According to DFT (PBE), Nb_Zr (site 1 of 2) in HfZr3O8 (space group P-4m2, No. 115) (sublattice concentration 1/12) (remark: doubtful) has a maximum site-projected spin moment of 0.447 μ_B.
At the DFT (PBE) level, the (110) surface of stishovite (SiO2) (space group P42/mnm) (14.8 Å film) shows an ionization potential of 7.76 eV. Experiment gives SiO2 (amorphous) an ionisation energy of 9.4 eV.
According to HSE06@PBE, InBAlAs3 (space group Imm2, No. 44) has a calculated width of the largest electronic gap close to EF of 0.870 eV and a calculated E_gap (HOMO-LUMO) of 0.870 eV.
At the DFT (LDA) level, the (11-20) surface plane of Cu2InScO4 (space group P-3m1, No. 164) (6.5 Å thick layer) shows an E_vac − E_CBM of 4.24 eV.
According to MACE-MPA-0 (machine-learned potential), TiIrSi2 (space group Pmc2_1, No. 26) has a bulk modulus of 166 GPa.
At the PW91 level, ScPdZnAl (space group F-43m, No. 216) shows a D(E) averaged from about 0.2 eV below to about 0.2 eV above EF of 0.433 states/eV per atom and an average electron speed at the Fermi level of 5.366 10⁵ m/s.
According to DFT (PBEsol), Ta substituting for Ti in Ti4AlSi3 (space group I4/mmm) (6.25% Ta) has a D(E) averaged from about 0.4 eV below to about 0.4 eV above EF of 0.614 states/eV per atom.
At the PBE+U level, V2MnGaO6 (space group R3, No. 146) shows a D(E) averaged from about 0.4 eV below to about 0.4 eV above EF of 0.260 states/eV per atom, a spin polarization ratio near the Fermi energy of 100 % and a maximum site-projected spin moment of 4.232 μ_B.